DFT results

Calculations on LaGaOSe2 (space group Pca21) with DFT (r2SCAN) yield a highest mode slope of 5.9 cm-1/GPa, a highest mode Gruneisen parameter of 0.67, a least Gruneisen parameter of modes from 50 cm-1 of 0.0 and a bulk modulus of 56 GPa.
Calculations on Ba3PtAl10O20 (space group C2/m) with DFT (r2SCAN) yield a highest mode slope of 5.3 cm-1/GPa, a highest mode Gruneisen parameter of 0.74, a least Gruneisen parameter of modes from 50 cm-1 of -0.3 and a bulk modulus of 131 GPa.
Calculations on In₅Bi₃ (space group No. 140) with r2SCAN+rVV10 yield a highest mode slope of 5.8 cm-1/GPa, a highest mode Gruneisen parameter of 2.60, a least Gruneisen parameter of modes from 50 cm-1 of 2.2 and a bulk modulus of 47 GPa.
With DFT (r2SCAN), we obtain for Ba₃NbF₁₀ (space group No. 63) a highest mode slope of 5.1 cm-1/GPa, a highest mode Gruneisen parameter of 0.63, a least Gruneisen parameter of modes from 50 cm-1 of -0.1 and a bulk modulus of 67 GPa.